{"compound": "Ra2BiNbO6", "space_group": "R-3", "method": "DFT-r2SCAN", "net moment [μB per atom]": 0.00}